Computed values

hybrid DFT (HSE06) run on Ba3SeS2 (P-3m1) finished: computed bandgap energy = 2.9 eV